Computed values

Compound	Case	Theory	Remark	Result
Ge dangling bond (backed by three O) with added O near the interface of GeO2 on Ge(001)	3.6 Å into the amorphous GeO2 from interface 2	HSE06 hybrid DFT	one site in one model; the site was built around H, so may be tight; a lower structure may be missing; the passivant also bonds to other atoms; its rebonding leaves an atom further out short of a bond; not checked against measurements	detachment energy of oxygen as a free atom, with the charge state staying at -1 5.32 eV; energy required to remove O as a free atom with E<sub>F</sub> at the bottom of the Ge conduction band 5.32 eV
As dangling bond backed by one each of As, Ga and In, with an O atom added, near the interface of Al<sub>2</sub>O<sub>3</sub> on As-terminated In<sub>0.5</sub>Ga<sub>0.5</sub>As(001)	0.9 Å into the In0.5Ga0.5As from interface 1, the upper As-terminated (001) face of In0.5Ga0.5As against Al2O3	HISS	one site in one model; the site was built around H, so may be tight; a lower structure may be missing; the passivant also bonds to other atoms; not checked against measurements	detachment energy of oxygen as a free atom, with the charge state staying at +1 4.55 eV; detachment energy of oxygen as a free atom, with the charge state staying at -1 5.44 eV; binding energy relative to an isolated O atom with the Fermi level at midgap of In<sub>0.5</sub>Ga<sub>0.5</sub>As (positive = bound) 5.44 eV